charge-compensated Sc-doped HfO2, space group Pbcn (No. 60), 6.25% cation-site doping, 1.56% of O sites vacant, film constrained in plane to the (111) net of the polar phase, biaxially strained by +3%, own lowest-energy orientation, alloy modeled by one Hf30Sc2O63 SQS; r2SCAN+rVV10; cell volume normalised by the number of cation sites: 35.89 Å3; mean in-plane stress (tensile positive): 2.3 GPa
non-centrosymmetric orthorhombic Pca21 ZrO2 co-substituted with N on 1.56% of the anion positions and H on 1.56% of the anion positions, Pbcm-mediated uniform switching, O displaced through the metal planes, Zr32O62NH supercell, no external stress; r2SCAN+rVV10; V/N_cation at the transition state: 33.12 Å3; calculated band gap E_g (at the transition state): 3.98 eV
nonpolar orthorhombic Pbcn Hf0.5Zr0.5O2 co-doped with 6.25% Al on the cation sublattice and 3.12% Cl on the anion sublattice, stress-free, Hf15Zr15Al2O62Cl2 SQS supercell, one configuration; r2SCAN+rVV10; cell volume normalised by the number of cation sites: 36.08 Å3
wurtzite AlN with Dy on 25% of the cation sites, stress-free, one quasi-random Al36Dy12N48 cell, uniform polarization reversal through the layered hexagonal structure; r2SCAN+rVV10 (remark: 4f levels left out); V/N_cation at the transition state: 23.18 Å3; c/a ratio in the transition-state geometry: 1.301; calculated band gap E_g (at the transition state): 1.89 eV
cation–anion codoped Pca2₁ ZrO2 (V on 12.5% of cation sites, N on 6.25% of anion sites), zero stress, single Zr28V4O60N4 SQS, homogeneous polarization switching via the tetragonal phase; r2SCAN+rVV10 (remark: the polar phase is strongly distorted; a more distorted form of the stress-free polar phase is lower); V/N_cation at the transition state: 33.81 Å3; calculated band gap E_g (at the transition state): 2.25 eV
tetragonal (P42/nmc) ZrO2 with Al on 12.5% of the cation sites and compensating vacancies on 3.12% of the O sites, clamped to the polar phase's (111) plane at +2% biaxial strain, in its own lowest orientation, one quasi-random Zr28Al4O62 cell; r2SCAN+rVV10 (remark: the tetragonal cell is distorted, and is tetragonal only on average); cell volume normalised by the number of cation sites: 33.87 Å3; mean in-plane stress (tensile positive): 5.4 GPa
Ge/Sn co-substituted Pca2₁ ZrO2 (Ge on 6.25% of cation sites, Sn on 6.25% of cation sites), unstressed, one Zr28Ge2Sn2O64 SQS, uniform polarization inversion, SA-type oxygen displacement across the cation planes, Pbcm structure on the path; r2SCAN+rVV10; V/N_cation at the transition state: 32.67 Å3; calculated band gap E_g (at the transition state): 3.97 eV
rock salt-type Al0.75Sc0.25N:Mg,Ti (8.33% Mg, 8.33% Ti, relative to all cations), stress-free, Al28Sc12Ti4Mg4N48 SQS supercell, one configuration; r2SCAN+rVV10; cell volume normalised by the number of cation sites: 18.62 Å3
wurtzite AlN with Mg on 16.7% of the cation sites and Zr on 16.7% of the cation sites, (0001) film at -3% biaxial strain, one quasi-random Al32Mg8Zr8N48 cell, lowest unconstrained path found for polarization reversal in 48 formula units; r2SCAN+rVV10; V/N_cation at the transition state: 22.40 Å3; c/a ratio in the transition-state geometry: 1.662; calculated band gap E_g (at the transition state): 2.30 eV
wurtzite Al0.75Sc0.25N with Zr on 6.25% of the cation sites and compensating vacancies on 2.08% of the cation sites, (0001) film at -1% biaxial strain, one quasi-random Al32Sc12Zr3N48 cell, lowest unconstrained path found for polarization reversal in 48 formula units; r2SCAN+rVV10; V/N_cation at the transition state: 22.77 Å3; c/a ratio in the transition-state geometry: 1.542; calculated band gap E_g (at the transition state): 2.62 eV
polar orthorhombic (Pca21) Hf0.25Zr0.75O2 with Sr on 3.12% of the cation sites and compensating vacancies on 1.56% of the O sites, stress-free, one quasi-random Zr24Hf7SrO63 cell, lowest unconstrained path found for polarization reversal in 32 formula units; r2SCAN+rVV10; V/N_cation at the transition state: 34.04 Å3; calculated band gap E_g (at the transition state): 4.30 eV
hexagonal wurtzite Zn0.67Mg0.33O having Na on 8.33% of its cation sites and compensating vacancies on 4.17% of its O sites, fully relaxed, one Zn28Mg16Na4O46 SQS, uniform switching through the layered hexagonal (P6_3/mmc) structure; r2SCAN+rVV10; V/N_cation at the transition state: 23.21 Å3; c/a ratio in the transition-state geometry: 1.354; calculated band gap E_g (at the transition state): 1.54 eV